Calculated properties

[PBEsol+U+D3(BJ)-ATM] LuScCu2O2Se2 (space group P4mm): electron effective mass m* = 1.50 m_e
[DFT-r2SCAN] TiO (space group P-62m, #189), (0001) biaxial strain, ε = +1.5%: strain perpendicular to the (0001) plane = -0.954 %
[AM05] Cu2Ba4Sb3P (space group Cm, #8): volume = 32.1 Å^3/atom
[DFT-r2SCAN] Sc2InAl3N6 (space group P-3m1): ΔHf = -1.37 eV per atom